First-principles data

[DFT (r2SCAN)] fcc Cu Σ3(112)[1-10] symmetrical tilt grain boundary with Fe solute, solute on the Cu site 2.5 Å away from the interface plane, boundary area of 0.63 nm² per solute atom (remark: this method missed its lab check): segregation energy relative to a substitutional site in bulk Cu (negative = favorable segregation) = 0.00 eV